Computed values

Within r²SCAN, a Zn atom (with a share of the trapped electrons; neighbours O at 2.00, 2.02 and 2.05 Å; nearest metal Zn at 2.51 Å; 1.75 Å from the defect) at an O vacancy (charge 0; the missing O was bonded to 1 Ga and 3 Zn; nearest metals Zn at 1.7 Å, Zn at 1.8 Å, Ga at 1.8 Å, Zn at 2.6 Å and In at 3.4 Å) in InGaZnO$_4$ with an amorphous structure (remark: such values missed their lab check; a learned potential made the glass) is found to have a quadrupole coupling C_Q of ⁶⁷Zn of -12.7 MHz and a field-gradient asymmetry η of 0.75.